Simulation summary

Compound & Case & Method & Remark & Initial-state O 1s core-level shift (CLS) from the mean O binding energy in the defect-free film [eV] & Initial-state oxygen 1s core-electron binding energy minus that of the same atom without the defect [eV] \\
\hline
InGaZnO$_4$ with an amorphous structure & O atom (bonded to 1 In, 1 Ga and 2 Zn; 3.01 Å from the defect) at an O vacancy holding one H (charge +1; as H on metal; the missing O was bonded to 1 In, 1 Ga and 1 Zn; nearest metals In at 1.9 Å, Ga at 2.3 Å, Zn at 2.4 Å, In at 2.8 Å and In at 3.4 Å) & DFT (r2SCAN) & not checked against measurements; a learned potential made the glass; without the cell's charged background, about 0.2 eV higher per unit of positive charge; with the core hole its sign may differ & -0.28 & -0.19 \\